When an O vacancy near the interface of SiO2 on 4H-SiC(11-20) (3.0 Å into the amorphous SiO2 from interface 2, at a site bonded to 2 Si) is calculated with TASK (remark: one site in one model; shallow levels aren't counted), the equilibrium defect charge for any Fermi-level position in the band gap of 4H-SiC is 0.00 e.